DFT results

## tetragonal MgMnPd2Te2 (P-4m2)
r2SCAN results
density: 7.14 g/cm³
cohesive energy: 3.55 eV/atom
states at Fermi level: 0.03 per eV per atom

## shandite Ni3Sn2S2
r2SCAN results
density: 6.95 g/cm³
energy above competing phases: 0 meV/atom
cohesive energy: 4.16 eV/atom
states at Fermi level: 0.41 per eV per atom
experimental value: density 6.97 g/cm³ (rhombohedral, calculated from X-ray cell)